Calculated properties

Calculations on MgH(BH4) (I-4) with r2SCAN yield an atomic volume of 11.1 A^3/atom. With PBEsol ΔSCF, we obtain for Cs2LiLuCl6 (Fm-3m) a Stokes shift energy of trivalent cerium of 0.13 eV. Calculations on GdTi3Ni3Sn4 (R3m) with r2SCAN yield an incompressibility of 107 GPa. Calculations on LuHf2TaO8 (Cmc21) with r2SCAN yield a ρ_calc of 10.09 g/cm3 and an atomization energy per atom of 7.60 eV/atom. Calculations on double perovskite Cs2NaBiF6 with r2SCAN yield a calculated minimum direct band gap of 5.80 eV. With r2SCAN, we obtain for Tl2HgPdF6 (C2/m) a calculated band gap Eg of 1.00 eV. With r2SCAN, we obtain for CsBiTeO6 (P312) a ρ_calc of 5.41 g/cm3, an E_hull (compound itself excluded from the hull) of 14 meV/atom and an atomization energy per atom of 3.69 eV/atom. With r2SCAN, we obtain for CoMnO3 (R-3) an E_f of -1.74 eV/atom. Calculations on CdRe2O8 (P-3m1) with r2SCANh yield an atomic volume of 18.2 A^3/atom. With DD-r2SCANH with spin-orbit coupling, we obtain for AcAlF6 (R-3m) a calculated band gap Eg of 13.16 eV. With HSE06 under pressure (with r2SCAN's cells and pressures), we obtain for PbHgF6 (P312) a dE_g/d ln V of the lowest direct gap (HSE06) of -0.27 eV. Calculations on SrCrAcO4 (I4mm) with r2SCAN+U yield a largest atomic magnetic moment of 2.35 Bohr magnetons, a magnetic polarization J of 0.00 T and an energy gain of the FM state over the most stable alternative spin configuration of -76 meV per magnetic atom. Calculations on Sr2LaCl7 (P21/m) with r2SCAN+rVV10 yield a ρ_calc of 2.97 g/cm3, an E_hull (compound itself excluded from the hull) of 83 meV/atom and an atomization energy per atom of 4.55 eV/atom. With r2SCAN, we obtain for YNiAlSi (Cmc21) an incompressibility of 104 GPa. With r2SCANh, we obtain for Sr2Lu2O5 (Cmcm) a calculated band gap Eg of 4.64 eV. Calculations on Tl2Mg3Te4 (P42/nnm) with r2SCAN+rVV10 yield an atomic volume of 32.9 A^3/atom.